Calculated properties

Compound  Space group  System  Theory  Result
Al1 Hg1 Nb6  P4/nmm  -  r2SCAN  net moment 0.0 μB per atom
Cd3BeTe4  Pmn21  -  r2SCAN+rVV10  shear modulus 18 GPa; Young's modulus 47 GPa
Hf3 N1 Re3  Fd-3m  -  r2SCAN  shear modulus 131 GPa; Young's modulus 333 GPa
As3 Cu1 Ge1 Si3  Pmn2_1  neutral Cu-site vacancy, Cu-rich  r2SCAN  defect formation energy 0.9 eV
Pt2 W1(001) surface  Cmcm  -  r2SCAN  work function 5.4 eV
antiperovskite Co3InN  -  -  r2SCAN  shear modulus 106 GPa; Young's modulus 272 GPa
ordered ScTe0.5Se0.5  R-3m  -  r2SCAN  density 5.39 g/cm³; energy above competing phases 58 meV/atom; cohesive energy 4.77 eV/atom; states at Fermi level 0.56 per eV per atom
Hf2 In3 Sc3  P6_3/mcm  -  r2SCAN  density 7.43 g/cm³; energy above competing phases 81 meV/atom; cohesive energy 4.34 eV/atom; states at Fermi level 0.95 per eV per atom
Ca1 N4 Zr3  Pm-3m  -  r2SCAN  net moment 0.0 μB per atom
Ga2 Y1  P6/mmm  dilute Cd impurity  r2SCAN  heat of solution of Cd on Y's site 1.15 eV; heat of solution of Cd on Y's site at saturation 1.15 eV; change of volume by one atom of Cd on Y's site 0.4 Å³; binding energy of Cd on Y's site with a vacancy 0.49 eV
Mo3 Os1 Pt2(100) surface  Pmma  slab: large  r2SCAN  adsorption energy of H2O by r2SCAN -0.90 eV; adsorption energy of NH3 by r2SCAN -1.33 eV; adsorption energy of H2O less that of NH3 by r2SCAN 0.42 eV
iron palladium (FePd)  R-3m  -  r2SCAN  volume 14 Å³ per atom
C6 Mg1 Te4 Tl1 Zr12  P-6  -  r2SCAN  bulk modulus 126 GPa
Pb2HfO4  I4/mmm  -  r2SCAN  net moment 0.0 μB per atom
Cd2SCl2  P-3m1  -  r2SCAN+rVV10  energy of formation -1.2 eV per atom
H1 Hg1 Ti2  P4/nmm  -  r2SCAN  bulk modulus 113 GPa